Computed values

siderite (FeCO3) (R-3c, #167), ferromagnetic (0001) planes stacked antiferromagnetically by HSE03 → total magnetic moment per atom 0.00 μ_B/atom
Mg3Cd3SSe5 (P3m1, #156) by HSEsol → calculated direct gap Eg,dir 1.925 eV
PtSSe (C2/m, #12), biaxial ε∥ = +4.5%, (010) plane by PBE+D3(BJ) (remark: doubtful) → N(E) within ~0.2 eV of EF 0.125 states/eV per atom
Ga2AsP (Cm, #8), ε_[001] = +2%, uniaxial by PET-OMat-S (machine-learned potential) → ΔE vs. the undeformed cell 4.046 meV/atom, uniaxial stress σ (positive in tension) 2.847 GPa
Ga4TeSe2S (P3m1, #156), under biaxial strain of -4.5% in the (0001) plane, other dimensions fixed by PBE+D3(BJ) → ΔE vs. the undeformed cell 41.51 meV/atom, avg. in-plane stress (+ = tension) -6.369 GPa
WVTi3C5 (R3m, #160) by AM05 → N(E) within ~0.2 eV of EF 0.316 states/eV per atom
Cd6As3Sb (R-3m, #166) by DFT-LDA → calculated band-gap energy 0.00 eV
Au (Fm-3m, #225) by TPSS → N(E) within ~0.2 eV of EF 0.283 states/eV per atom, Fermi velocity averaged over the Fermi surface 13.53 10⁵ m/s, orientationally averaged unscreened plasma frequency 8.902 eV, ⟨ρλ⟩ (orientational average) 8.509 10⁻¹⁶ Ω m²; vs expt.: plasma energy = 9.03 eV
In3GaTe2Se2, sheet, -1% uniaxial strain in its plane, at right angles to a shortest lattice vector by GGA-PBEsol → calculated direct gap Eg,dir 1.293 eV
Sn2Pb2Au (Ccc2, #37), biaxial ε∥ = +1%, (001) plane by MACE-MPA-0 (machine-learned potential) → volume 28.4 Å³/atom
Ni3Pt2Fe2 (I4/mmm, #139) by MACE-MPA-0 (machine-learned potential) → volume 12.8 Å³/atom
VCrBa2O6 (Fm-3m, #225) by r2SCAN meta-GGA → total magnetic moment per atom 0.00 μ_B/atom